Calculated properties

Compound	Symmetry	Method	Result
orthorhombic BaGdCuSe<sub>3</sub>	#63	r2SCAN+rVV10 shifted to the HSE06 gap	refractive index at 589 nm (along a) 2.84; refractive index at 589 nm (along b) 2.74; refractive index at 589 nm (along c) 2.84
trigonal NaCaCuF<sub>6</sub>	#163	r2SCAN meta-GGA	electron density of states mass 10 m_e; effective density of conduction states at 300 K 8.3e+20 per cm³; distance to the next conduction band of its spin 0.00 eV; hole mass 46 m_e; hole density of states mass 25 m_e; effective density of valence states at 300 K 3.1e+21 per cm³
ScZr2Rh3	P4/mmm	r2SCAN meta-GGA	width of hyperbolic range 0.00 eV; mean interband ε2 from 800 to 2500 nm 26
monoclinic Ti<sub>3</sub>Ni<sub>3</sub>PdAs<sub>4</sub>	#6	r2SCAN meta-GGA	mean Bader basin volume (Ti) 10.2 Å³; mean Bader basin volume (Ni) 12.5 Å³; mean Bader basin volume (Pd) 18.1 Å³; mean Bader basin volume (As) 20.0 Å³